Calculated properties

[G0W0@ωB97X-D3(BJ)//ωB97X-D3(BJ)] gaseous AlCl3(NCMe), name: (acetonitrile)trichloroaluminium: binding energy of occupied level 1 (counted from the highest, with levels of like energy grouped) = 10.8 eV
[PBEsol on HSE06 geometries] zinc-blende SiC, defect pair of a B-for-C substitution and a B-for-C substitution, 3C polytype, charge -1, spin 1/2, about C2v symmetry, nucleus: Si with 4 C at 1.88 to 1.89 Å, 4.79 Å from the atom with the most spin, mean of 2 alike: net spin on the atom (in its Voronoi cell) = 0.008 electrons
[r2SCAN] zinc selenide ZnSe, Pb-for-Zn substitution, most stable configuration of each charge state (remark: not checked against measurements): relaxation volume (charge 0) = 26.6 Å³, slope of the formation energy with tensile biaxial strain in the (001) plane (charge 0) = -90 meV/%, slope of the formation energy with tensile strain under uniaxial stress along [110] (charge 0) = -45 meV/%
[r2SCAN+rVV10 on rescaled PBEsol geometries] W (Im-3m), solute Mo on the (110) surface, unreconstructed, with the step along [1-11], on the vicinal (5 4 -1) surface with terraces 11.6 Å wide, one Mo per 8.2 Å of step, with Mo in place of a top-layer W atom in the terrace's middle: magnetic moment of Mo = 0.0 μB
[rev-vdW-DF2] O adsorbed on Si-terminated TaSi₂(101̄2), O coverage 9.8 atoms/nm² (10 per cell), most weakly bound adatom at its most stable site, the rest staying adsorbed (remark: metastable, as a structure with one of the layer's atoms under the surface lies lower): vibrational frequency of O in the fixed host (lowest of three modes) = 302 cm⁻¹, vibrational frequency of O in the fixed host (middle of three modes) = 401 cm⁻¹, vibrational frequency of O in the fixed host (highest of three modes) = 832 cm⁻¹
[r2SCAN ΔSCF on r2SCAN+rVV10 geometries] bare GaN(10-10), C atom (bonded to 3 H and Pt; C-Pt 2.07 Å) of intact adsorbed Pt(MeCp)Me3, coverage 1.01 per nm² (remark: its lab check passed, but had no case like this; partly dissociated, with a bond stretched by over 18%; at best metastable, as a reacted form is lower): core-level C 1s binding energy (from the vacuum level of the adsorbate-free surface, calibrated to one measured line) = 289.33 eV
[r2SCAN+rVV10//rev-vdW-DF2] reaction H₂O₂* → OOH* + H* on Mo(110) with 1.1 toluene per nm² preadsorbed, in-plane cell area 1.75 nm² (remark: the same calculation in rev-vdW-DF2 missed its lab check on clean surfaces' barriers; only an estimate, as no saddle converged; a reactant or product has no intact minimum; the clean surface's cell may differ in width; the clean surface's value is doubtful): energy of the transition state less that on the clean surface, both relative to the gas = 0.03 eV
[rev-vdW-DF2] bare RuAl(110), ordered monolayer of the thiol C6H5F9S (R-SH → RS* + ½ H2, R = 1H,1H,2H,2H-perfluorohexyl), 2.66 molecules per nm², 1 per cell (remark: r2SCAN+rVV10's magnetism here may be an artefact): number of gauche bonds in the tails = 0 per cell, mean number of bonds to the surface = 2 per molecule, mean bond length from the molecule's S to the surface's Ru = 2.33 Å
[r2SCAN] amorphous In-Zn oxide (In:Zn = 1:5), O atom (bonded to 1 In and 3 Zn at 1.95 to 2.11 Å), defect-free, quenched sample 6 (remark: such values missed their lab check; a learned potential made the glass): quadrupole coupling C_Q of ¹⁷O = -2.71 MHz, field-gradient asymmetry η = 0.29
[r2SCAN ΔSCF] amorphous In-Ga-Zn oxide (In:Ga:Zn = 3:2:1), In atom (neighbours O at 2.04, 2.10, 2.10 and 2.23 Å; H at 1.89 Å; nearest metal In at 3.14 Å; 1.89 Å from the defect) at an O vacancy holding one H (charge +1; as H on metal; the missing O was bonded to 4 In; nearest metals In at 2.0 Å, In at 2.2 Å, In at 2.2 Å, In at 2.3 Å and Ga at 3.3 Å) (remark: not checked against measurements; a learned potential made the glass; without the cell's charged background, about 0.2 eV higher per unit of positive charge): core-level In 3d binding-energy shift (relative to its element's mean in the defect-free film) = 0.17 eV
[PBEsol on HSE06 geometries] rutile TiO₂ (P4₂/mnm), Mn-for-Ti substitution, charge -2, spin 5/2, about D2h symmetry, nucleus: O with 2 Ti at 1.85 to 1.88 Å and 1 Mn at 2.11 Å, 2.11 Å from the atom with the most spin, mean of 4 alike: isotropic ¹⁷O hyperfine coupling a = -6.12 MHz, axial ¹⁷O hyperfine coupling b (A∥ = a + 2b) = -0.69 MHz, quadrupole coupling eQVzz/h of ¹⁷O = 1.10 MHz, net spin on the atom (in its Voronoi cell) = 0.045 electrons
[rev-vdW-DF2] chd adsorbed on Ir(111) precovered with 1.9 (MeCp) per nm², 1.61 nm² cell, chd: 1,3-cyclohexadiene: shortest bond from adsorbate C to surface Ir = 2.14 Å, longest C-C bond length within the adsorbate = 1.53 Å
[HSE06] β-Ga₂O₃ (C2/m), defect pair of a Fe-for-Ga substitution and a Zn-for-Ga substitution, charge +1, spin 3/2, on the Ga site with 4 O at a mean 1.84 Å and the Ga site with 6 O at a mean 2.00 Å, about C1 symmetry, nucleus: Zn with 4 O at 1.88 to 2.07 Å, part of the defect, 3.43 Å from the atom with the most spin (remark: the ground state is unsure; the isotropic part lacks core polarization): isotropic ⁶⁷Zn hyperfine coupling a = -0.32 MHz, axial ⁶⁷Zn hyperfine coupling b (A∥ = a + 2b) = 0.45 MHz
[DLPNO-CCSD(T)/CBS//B3LYP-D4 plus ωB97M-V/SMD solvation] aqueous SiH₂(GeH₃)-GeH₃ + F⁻ reaction (Si–Ge cleavage, SiGe cluster model), 2 added explicit waters, c(etchant) = 1 mol/L, associative path instead of the lowest path located (remark: this method missed its lab check; rough, as a constrained structure stands in for a saddle; ωB97M-V's barriers for Ge and SiGe are far above those from measured etch rates): Gibbs energy barrier at 25 °C (largest rise from the reactants or any minimum reached first) = 74.0 kJ/mol
[r2SCAN+rVV10 on r2SCAN geometries] interstitial Cd atom in porous organosilicate glass (SiCOH) with two methyls per three Si atoms, charge state +2, EF at midgap, averaged over the lowest-energy site of each cell (remark: not checked against measurements; the glass is a bond-switching model): solution energy (against bulk Cd) = 3.69 eV, solution energy (against a free Cd atom) = 2.35 eV
[r2SCAN+rVV10] Pt interstitial within a freestanding 2H-MoTe₂ monolayer (remark: such values missed their lab check): transition level above valence band (0/-1) = 1.00 eV, transition level below conduction band (0/-1) = 0.18 eV, transition level relative to the vacuum level (0/-1) = -4.08 eV, transition level above valence band (-1/-2) = 1.60 eV, transition level below conduction band (-1/-2) = -0.43 eV, transition level relative to the vacuum level (-1/-2) = -3.47 eV